* Ba2NiOsO6 (Fm-3m), Y substituting for Ba, 1 in 8: HISS net spin moment of the cell 17 μB, largest spin moment on one atom 1.797 μB
* IrTaSi (F-43m), As atom occupying a Si lattice site, 1 out of 16: HSE06 hybrid DFT (remark: doubtful) net spin moment of the cell 0.250 μB, largest spin moment on one atom 0.020 μB
* Al8Fe5 (I-43m), Cr atom occupying a Fe lattice site (13-fold site), 1 out of 10: r2SCAN meta-GGA (remark: doubtful) net spin moment of the cell 17.55 μB
* In2PbMnCl6 (R-3), neutral In vacancy, 30-atom cell: PBEsol+SOC net spin moment of the cell 13.99 μB, largest spin moment on one atom 4.292 μB, largest orbital moment on one atom, in size 0.007 μB
* In2Si2O7 (Fd-3m), Pb atom occupying an In lattice site, 1 out of 8: GGA-PBEsol (remark: doubtful) net spin moment of the cell 0.104 μB, largest spin moment on one atom 0.022 μB
* ZrHg3S2Cl6 (P2_1/c), neutral antisite Cl on the S sublattice, cell size N_atoms = 48: r2SCAN meta-GGA net spin moment of the cell 1.002 μB, largest spin moment on one atom 0.334 μB
* AuLaS2 (Pbcm), P atom occupying a S lattice site (5-fold site), 1 out of 16: PBEsol+D3(BJ) (remark: doubtful: the moment doesn't fit the electron count, so bands are partly filled on this k-mesh) net spin moment of the cell 0.703 μB, largest spin moment on one atom 0.190 μB
* Ba4N2FBr (R-3m), C substituting for N, 1 in 8: GGA-PBEsol net spin moment of the cell 1 μB, largest spin moment on one atom 0.623 μB
* calcite-type TiBO3 (R-3c), Mn substituting for Ti, 1 in 8: r2SCAN meta-GGA net spin moment of the cell 11 μB, largest spin moment on one atom 4.388 μB
* sodalite-type Al6Ca4O13, Pb atom occupying an Al lattice site, 1 out of 12: r2SCAN meta-GGA net spin moment of the cell 1 μB, largest spin moment on one atom 0.161 μB
* L12 Pd3Sn (Pm-3m), Mo substituting for Pd, 1 in 24: GGA-PBEsol (remark: doubtful: the moment doesn't fit the electron count, so bands are partly filled on this k-mesh) net spin moment of the cell 2.138 μB, largest spin moment on one atom 1.094 μB
* W2La2O9 (P-1), Gd atom occupying a La lattice site (site 1 of 2), 1 out of 4: GGA-PBEsol net spin moment of the cell 7 μB, largest spin moment on one atom 6.828 μB
* elpasolite Rb2NaAlF6 (Fm-3m), Pb substituting for Al, 1 in 4: AM05 net spin moment of the cell 0.999 μB, largest spin moment on one atom 0.311 μB
* AlGaInN3 (Cc), Si atom occupying a N lattice site (next to 1 Al, 2 Ga and 1 In), 16.7% Si doping: MVS (remark: doubtful: the moment doesn't fit the electron count, so bands are partly filled on this k-mesh) net spin moment of the cell 0.680 μB, largest spin moment on one atom 0.156 μB
* MgH4O2I2 (C2/m), Se atom occupying an I lattice site, 1 out of 6: r2SCAN meta-GGA net spin moment of the cell 1 μB, largest spin moment on one atom 0.638 μB
* Ba2CuSi2O7 (P-421m), Bi substituting for Si, 1 in 8: PBEsol+U+D3(BJ) net spin moment of the cell 5 μB, largest spin moment on one atom 0.728 μB
* Na3MoCl6 (P-31c), Nb substituting for Mo, 1 in 4: GGA-PBEsol net spin moment of the cell 11 μB, largest spin moment on one atom 2.152 μB
* orthorhombic VInO4, Sc atom occupying a vanadium lattice site, 1 out of 6: SOGGA net spin moment of the cell 2.001 μB, largest spin moment on one atom 0.643 μB
* chalcopyrite CdSiAs2, Ir atom occupying a Si lattice site, 1 out of 8: r2SCAN meta-GGA (remark: doubtful: the moment doesn't fit the electron count, so bands are partly filled on this k-mesh) net spin moment of the cell 0.780 μB, largest spin moment on one atom 0.298 μB
* HgNaCsS2 (Cmme), In atom occupying a Hg lattice site, 1 out of 6: GGA-PBEsol net spin moment of the cell 1 μB, largest spin moment on one atom 0.161 μB
* Mn3N2 (I4/mmm), Se atom occupying a N lattice site, 1 out of 16: HSE03 net spin moment of the cell 2.335 μB
* PtCoIr (I4mm), Au atom occupying an Ir lattice site, 1 out of 18: SOGGA (remark: doubtful) net spin moment of the cell 0.118 μB
* Pb7S2Se2Te3 (C2/m), neutral Li interstitial, 42-atom cell: HSE06 hybrid DFT (remark: doubtful) net spin moment of the cell 0.000 μB, largest spin moment on one atom 0.000 μB
* monoclinic TiBa2O4, Br atom occupying an O lattice site (site 1 of 4), 1 out of 16: PBEsol+U net spin moment of the cell 1 μB, largest spin moment on one atom 0.758 μB